PBEsol run on t-HfO2, (100) facet, t_film = 5.4 Å finished: ionisation energy = 4.65 eV
PET-MAD-S 1.6 (machine-learned potential) run on TaWN2 (space group P-6m2) finished: volume = 10.5 Å³/atom
TPSS run on δ-Pd2Al3, neutral B_i defect, 30 atoms per supercell finished: density of states N(E) averaged over approximately EF ± 0.4 eV = 0.261 states/eV per atom
PBE run on CdZnSn2O6 (space group R3, rhombohedral), In_Zn defect, 1/4 substitution finished: lattice parameter a = 5.515 Å, cell parameter along the c axis = 14.82 Å, average distance from the impurity site to the 3 nearest atoms = 2.168 Å, ΔV/V (per-atom volumes) = 2.159 %